Crystal	Space group	System	Method	Result
KBr2	C2/m	+4.5% biaxial strain in the (100) plane, other dimensions held	AM05	strain energy per atom 11.52 meV per atom; average in-plane stress (tensile positive) 0.851 GPa
Ge4C	R3m	+2% biaxial strain in the (0001) plane	HSE12	strain energy per atom 9.366 meV per atom; average in-plane stress (tensile positive) 3.964 GPa
B20 NiSi	P213	+2.4% uniaxial strain along [001]	PET-MAD-S 1.6 (machine-learned potential)	strain energy per atom -0.247 meV per atom; stress along the uniaxial loading direction (positive for tension) -0.506 GPa
chalcopyrite beryllium silicon nitride	-	biaxially strained by +0.75% in the (100) plane	PET-OMat-S (machine-learned potential)	strain energy per atom 1.199 meV per atom; average in-plane stress (tensile positive) 3.006 GPa
magnesium selenide	P4₂/mnm	[001]–[110] shear strain: +1.12%	r2SCAN+rVV10	strain energy per atom 0.145 meV per atom; τ 0.160 GPa
high-temperature tetragonal niobium oxyphosphate	-	biaxially strained by +0.8% in the (100) plane	SevenNet-0+D3(BJ) (machine-learned potential)	strain energy per atom 1.103 meV per atom; average in-plane stress (tensile positive) 1.746 GPa
Na₃WO₃F₃	R3	ε_[0001] = +1.2%, uniaxial	r2SCAN	strain energy per atom 0.339 meV per atom; stress along the uniaxial loading direction (positive for tension) 0.694 GPa
CuAl2-type Ta2Ni	I4/mcm	-1% biaxial strain in the (100) plane	SevenNet-l3i5 (machine-learned potential)	strain energy per atom 1.966 meV per atom; average in-plane stress (tensile positive) -2.026 GPa
KIF2	P63/mmc	+3% biaxial strain in the (10-10) plane, other dimensions held	PBEsol	strain energy per atom 4.185 meV per atom; average in-plane stress (tensile positive) 1.084 GPa
Mg₂Cd₅STe₆	R3m	+2.4% biaxial (0001) strain at constant perpendicular cell length	r2SCAN	strain energy per atom 10.81 meV per atom; average in-plane stress (tensile positive) 2.055 GPa
ilmenite-type calcium stannate	-	-3% strain along the [112̄0] axis, no transverse cell relaxation	MACE-MPA-0 (machine-learned potential)	strain energy per atom 9.255 meV per atom; stress along the uniaxial loading direction (positive for tension) -7.206 GPa
SrCa3O4	Pm-3m	+1% biaxial strain in the (001) plane	r2SCAN	strain energy per atom 2.138 meV per atom; average in-plane stress (tensile positive) 2.267 GPa
L12 TiPd₃	-	biaxially strained by +0.75% in the (111) plane	MEAM (force field)	strain energy per atom 1.457 meV per atom; average in-plane stress (tensile positive) 2.046 GPa
monoclinic Ga2S3	Cc	-1.2% biaxial strain in the (001) plane	PBEsol	strain energy per atom 1.422 meV per atom; average in-plane stress (tensile positive) -0.935 GPa
CdZn₃Se₂Te₂	Cm	biaxially strained by +1.2% in the (001) plane	PBEsol	strain energy per atom 1.779 meV per atom; average in-plane stress (tensile positive) 0.888 GPa
CaTiF6	Fm-3m	+2% uniaxial strain along [110]	r2SCAN+D3(BJ)-ATM	strain energy per atom 0.728 meV per atom; stress along the uniaxial loading direction (positive for tension) 0.689 GPa